{"compound": "Ca3MoO6", "space_group": "R-3c", "system": "element: Li", "method": "r2SCAN+U", "average binding energy of interstitial Li [eV]": 2.14, "mean lithium intercalation potential [V]": 2.14, "ΔV/V0 on Li insertion [%]": -0.2, "lithium atoms accommodated per host formula unit": 0.5, "energy of the Li-filled structure relative to competing phases [meV atom⁻¹]": 37}